Q: What does PBEsol give for the (110) facet of tetragonal Ir$_{3}$Sc$_{2}$Y [P4/mmm] (9.1 Å film)?
A: The specific surface energy is 1.8 J/m2.

Q: What does r2SCAN give for the (001) facet of orthorhombic AgAu [Imma] (14.2 Å film)?
A: The mean nearest-neighbour (NN) spacing is 2.882 Å, the film thickness (nucleus to nucleus) is 12.35 Å and the closest atom–atom distance is 2.851 Å.